- tetragonal Ni4MgAs2 (P4_2/mnm, #136), (211) face: r2SCAN meta-GGA E_ads(H) from r2SCAN -0.67 eV, *CH3 adsorption energy ΔE from r2SCAN 0.40 eV, r2SCAN adsorption energy of H relative to that of CH3 -1.07 eV